DFT-PBEsol run on BeZn2S2Se (Imm2) finished: theoretical bandgap = 2.6 eV
HSE06@PBE run on rubidium potassium sulfide RbKS₃ (Cmc2₁), uniaxial strain ∥ [001]: +3%, transverse dimensions constant finished: theoretical bandgap = 2.4 eV
rev-vdW-DF2 run on SnZrSSe₃ (P3m1), -1.2% equibiaxial strain in (0001) finished: theoretical bandgap = 0.3 eV
PBE0@PBE run on SnMgSSe (P6̄m2) finished: theoretical bandgap = 1.9 eV
WC run on indium aluminum antimonide In₂AlSb₃ (I4̄m2) finished: theoretical bandgap = 0.0 eV
GW (G0W0 from PBE) run on Al₂In₂S₃Se (Pm), -1.5% equibiaxial strain in (010) finished: theoretical bandgap = 2.0 eV
DFT-PBEsol run on VNbCSi (R3m) finished: theoretical bandgap = 0.0 eV
DFT-PBE run on yttrium scandium indium nitride Y₂ScInN₄ (R3m) finished: theoretical bandgap = 0.9 eV
HSEsol run on HgMgH₃F (Amm2), pressure: 4 GPa finished: theoretical bandgap = 1.1 eV
WC run on palladium nickel silicide PdNi₃Si₂ (P3̄m1) finished: theoretical bandgap = 0.0 eV
hybrid DFT (HSE06) run on palladium arsenide PdAs₂ (C2/c) finished: theoretical bandgap = 0.8 eV
DFT-PBE run on PbS2 (I4/mcm), -1% biaxial strain in the (100) plane finished: theoretical bandgap = 0.0 eV